Simulation summary

Formula  Symmetry  System  Functional  Remark  Result
CdZn2SeTe2  P2  uniaxial strain ∥ [010]: -1.2%  HSE06 hybrid DFT  -  computed minimum direct band gap 1.083 eV; energy relative to the unstrained structure 0.760 meV atom⁻¹; uniaxial stress (tension positive) -0.775 GPa
InGaAl2N4  I-42m  +2.4% biaxial strain in the (001) plane, other dimensions held  GW (G0W0 from r2SCAN)  -  computed energy band gap 2.99 eV
PoTeSe4  P2/m  under +3.6% shear between [100] and [010]  r2SCAN+D3(BJ)  -  energy relative to the unstrained structure 3.334 meV atom⁻¹; shear stress 1.037 GPa
CaRuZn  Imma  -  PET-OMAD-S (machine-learned potential)  -  arithmetic mean of the Voigt and Reuss shear moduli 46.68 GPa; Hill Young's modulus EH 121.3 GPa; polycrystalline Poisson's ratio ν (Hill average) 0.299; polycrystalline longitudinal sound velocity 4.993 km/s; vt (polycrystal) 2.675 km/s; elastic Debye temperature θD 342.4 K
Pb3CdSSe3  Imm2  (001) plane strained biaxially by +0.5%  rVV10  -  computed energy band gap 0.80 eV
ordered Mg0.5Zn0.5Sc  P4mm  -  HSE06 hybrid DFT  -  density of electronic states g(E) within roughly 0.2 eV on either side of the Fermi level 0.611 states/eV per atom; mean Fermi velocity ⟨vF⟩ 4.650 10⁵ m/s
MgYScAl  F-43m  -  r2SCAN meta-GGA  -  ΔEf -0.32 eV atom⁻¹
HfTi2C3  P-3m1  -  optPBE-vdW  -  volume per atom 13.2 A^3/atom
NaBC  P63/mmc  -  PET-OMat-S (machine-learned potential)  -  volume per atom 9.6 A^3/atom
La2NiSi3  Pmm2  in the unit cell of Sr2NiSi3  r2SCAN meta-GGA  -  room-temperature resistivity 68.8 micro-ohm cm
Y6Pd2LiZn3  I4mm  -  HSE06 hybrid DFT  -  volume per atom 22.8 A^3/atom
YPt3P  P4mm  biaxially strained by -3% in the (001) plane, cell otherwise fixed  HSE06 hybrid DFT  -  softest optical mode frequency at q = 0 (negative if unstable) 90.03 cm^-1
HfZrSe2Te2  P-3m1  -1% biaxial strain in the (0001) plane  vdW-DF3-opt1  -  density of electronic states g(E) within roughly 0.2 eV on either side of the Fermi level 0.270 states/eV per atom; energy relative to the unstrained structure 1.909 meV atom⁻¹; ⟨σ∥⟩ (tension positive) -1.032 GPa
Cu6SnWSeS7  R3m  -  r2SCAN meta-GGA  -  electron effective mass 0.19 m_0
rock-salt MgSe  -  -  PET-OMAD-S (machine-learned potential)  without LO-TO splitting  top zone-centre optical mode 189 cm^-1
NbO  Pm-3m  (110) plane strained biaxially by +2%  HSE06 hybrid DFT  -  density of electronic states g(E) within roughly 0.2 eV on either side of the Fermi level 0.235 states/eV per atom; energy relative to the unstrained structure 15.77 meV atom⁻¹; ⟨σ∥⟩ (tension positive) 10.00 GPa
MoAs2  C2/m  (001) plane strained biaxially by +1.6%  DFT-LDA  -  density of electronic states g(E) within roughly 0.2 eV on either side of the Fermi level 0.415 states/eV per atom
Sr2PbSnO6  P21/c  -  HSE06 hybrid DFT  -  shortest bond length from Sn to its first coordination sphere 2.064 Å; distance from tin to the furthest atom in its first coordination sphere 2.068 Å
LaScGa2  Fm-3m  -  HSE06 hybrid DFT  -  computed energy band gap 0.00 eV
AuMnS2  R-3m  -  r2SCAN meta-GGA  doubtful: it relaxed to a cell whose proportions differ from the given one's by over 8%  density of electronic states g(E) within roughly 0.2 eV on either side of the Fermi level 0.353 states/eV per atom; mean Fermi velocity ⟨vF⟩ 3.117 10⁵ m/s; spin polarisation near the Fermi level 100 %; arithmetic mean of the Voigt and Reuss shear moduli 13.76 GPa; Hill Young's modulus EH 38.80 GPa; stiffness matrix element C11 76.63 GPa
SrGa2S4  I422  -  PET-OMat-S (machine-learned potential)  -  volume per atom 24.3 A^3/atom
CsScGeBr6  P312  -  r2SCAN meta-GGA  -  computed energy band gap 3.04 eV
CsGeSbBr6  P312  -  DFT (PBEsol)  -  arithmetic mean of the Voigt and Reuss shear moduli 3.66 GPa; Hill Young's modulus EH 9.97 GPa; stiffness matrix element C11 20.17 GPa; stiffness matrix element C12 12.39 GPa; stiffness matrix element C13 9.13 GPa
K2TlVSe4  I-42m  external pressure of 1.5 GPa  r2SCAN meta-GGA  -  computed energy band gap 1.43 eV
Pb2Cd2S3Te  Pm  -  DFT-LDA  -  reciprocal of the direction-averaged inverse hole effective mass 0.425 m_0; arithmetic mean of the Voigt and Reuss shear moduli 11.09 GPa; Hill Young's modulus EH 30.28 GPa; polycrystalline Poisson's ratio ν (Hill average) 0.365; polycrystalline longitudinal sound velocity 2.864 km/s
Ba4Zr3PbO12  Im-3m  under uniaxial strain of +1.6% in the [111] direction, other dimensions fixed  HSE06 hybrid DFT  -  softest optical mode frequency at q = 0 (negative if unstable) 56.59 cm^-1
RhCu  R-3m  -  MACE-MPA-0 (machine-learned potential)  -  volume per atom 13.3 A^3/atom
InScGaAl2N5  Cm  -  HSE06 hybrid DFT  -  average distance from Ga to its 4 nearest neighbors 1.973 Å; average distance from Sc to its 4 nearest neighbors 2.078 Å
MgBe2ZnSe2S2  P2  -  PET-OMat-S (machine-learned potential)  -  B0 66 GPa
In2GaAlAs3P  Cm  -  SevenNet-l3i5 (machine-learned potential)  -  volume per atom 25.8 A^3/atom
Na3PSe4  Pmn21  -  PET-MAD-S 1.6 (machine-learned potential)  -  ΔEf -0.84 eV atom⁻¹
M-type LuTaO4  C2/c  -  DD-RSH-CAM  -  computed energy band gap 6.95 eV